First-principles data

ScHfZr3 in Cm, +0.8% biaxial strain in the (001) plane by PET-OMat-S (machine-learned potential) → softest optical mode frequency at q = 0 (negative if unstable) 86.07 cm^-1
Ag₆As₂O₆SeS in R3 by r2SCAN+D3(BJ) → softest optical mode frequency at q = 0 (negative if unstable) 27.07 cm^-1